Computed values

At the r2SCAN with HSE06 band edges level, a N self-interstitial (N_{i}) in Sr3P6O6N8 in No. 147 (remark: further charges may be stable) shows a zero-phonon energy for electron capture at a centre of charge +1 of 4.15 eV, a relaxation energy for electron capture in charge state +1 of 1.55 eV, a vertical emission energy for radiative electron capture by the +1 state of 2.59 eV and a PL band width W(300 K) for electron capture by the +1 state of 0.95 eV.